First-principles data

With r2SCAN with spin-orbit coupling, we obtain for LaLu2BiO6 [Pmc2_1, orthorhombic] a single-axis share of the spin texture at the conduction band minimum in r²SCAN of 99 % and a valley splitting at the valence band maximum (r2SCAN) of 0.000 meV.
Calculations on cinnabar mercury(II) telluride with r2SCAN with spin-orbit coupling yield a single-axis share of the spin texture at the conduction band minimum in r²SCAN of 89 % and a valley splitting at the valence band maximum (r2SCAN) of 0.000 meV.
Calculations on Bi3SbI2Br2 [Cm, monoclinic] with r2SCAN with spin-orbit coupling yield a single-axis share of the spin texture at the conduction band minimum in r²SCAN of 95 % and a valley splitting at the valence band maximum (r2SCAN) of 0.000 meV.